Formula & Symmetry & System & Theory & Result \\
\hline
ordered K$_{0.5}$Rb$_{0.5}$Au & Fm$\bar{3}$m, cubic & - & DFT-PBE & E$_{form}$ -0.28 eV/atom \\
AsGaInP & R3m, No. 160 & $\mathrm{Zn_{Ga}}$, site fraction 1/7 & DFT-PBEsol & unit cell dimension a 4.038 angstrom; lattice parameter c 20.27 angstrom; average of the 4 shortest interatomic distances from the doping site 2.426 angstrom; relative change in volume per atom -0.872 % \\
HfO$_{6}$Pb$_{2}$Ti & R3m, No. 160 & $\mathrm{Ag_{Pb}}$ (site 2 of 2), 25% Ag-doped & DFT-PBEsol & calculated largest gap near E$_{F}$ 2.018 eV; calculated HOMO-LUMO energy gap ΔE$_{HL}$ 0.093 eV \\
AgAlSSe & Cc, No. 9 & - & DFT-PBE & minimum nearest-neighbour distance 2.288 angstrom \\